formula, space group, case, theory, strong-absorption edge at α = 10 × 10⁴ cm⁻¹ [eV], R(589 nm) [%], n at 589 nm, k at 589 nm, n at 193 nm, k at 193 nm, lab value
Cd1 Te2 Zn1, P-4m2, -, HSE06 hybrid DFT, 3.026, 24.66, 2.967, 0.120, 1.953, 1.861, -
Hf1 O6 Zr1, Pm, -, HSE06+D3(BJ), 7.530, 10.46, 1.956, 0.000, 2.313, 0.037, -
alpha-PbO2-type SnO2, Pbcn, "-4.5% biaxial strain in the (100) plane, other dimensions held", DSH, 6.659, 8.416, 1.817, 0.000, 2.064, 0.128, unstrained SnO2 (P42/mnm): refractive index = 2 (mean index)
Ba1 Pb2 Te3, P-3m1, "(0001) biaxial strain, ε_∥ = +1%, ε_⊥ = 0", DFT-LDA, 1.744, 53.76, 5.830, 1.947, 1.415, 1.244, -
LiAgAl2Sn2Se8, Imm2, +1% uniaxial strain along [001], GW (G0W0 from PBEsol), 2.692, 24.58, 2.920, 0.347, 2.090, 2.301, -
Be6 Cd1 Hg1 S8, F-43m, -, HSE06 hybrid DFT, 4.524, 16.30, 2.354, 0.000, 3.064, 0.758, -
S2 Se1 Zn3, P6_3mc, at 2 gigapascals, HSE06 hybrid DFT, 4.478, 17.36, 2.428, 0.000, 3.115, 1.537, -
NiN4H6O4, C2/m, at 4 GPa, rev-vdW-DF2, 2.350, 19.54, 2.535, 0.328, 1.526, 0.433, -